Computed values

According to r²SCAN, GeSi3 (space group P3m1) (+1.2% biaxial strain in the (0001) plane) has a calculated VBM–CBM gap of 0.58 eV. At the TPSS level, Sc3As2S (space group Immm) shows a calculated VBM–CBM gap of 0.00 eV. According to LDA, monoclinic Be₂Hg₄TeSe₅ (space group No. 8) (under biaxial strain of -4.5% in the (001) plane, other dimensions fixed) has a calculated VBM–CBM gap of 0.20 eV. According to HSEsol, cubic ZnLi₃ (space group No. 221) (lattice fixed to that of ZnAg₃) has a calculated VBM–CBM gap of 0.00 eV. At the PET-OMAD-S (machine-learned potential) level, hexagonal Be₅Sc (space group No. 191) (remark: without LO-TO splitting) shows a highest optical phonon frequency at Γ of 686 1/cm. According to PBEsol, LaNiZnSi (space group R3m) (on the lattice of LaNiZnAl) has a resistivity–mean free path product in the basal plane of 12.62 10⁻¹⁶ Ω m² and a ρ0 × λ (∥ c) of 15.24 10⁻¹⁶ Ω m². According to HSE06, La2PtSi3 (space group Pmm2) has a volume per atom of 21.8 Å^3/atom. At the r²SCAN level, monoclinic CuAl₂S₃Br (space group No. 8) shows an avg. distance from Al to its 4 NNs of 2.277 angstrom.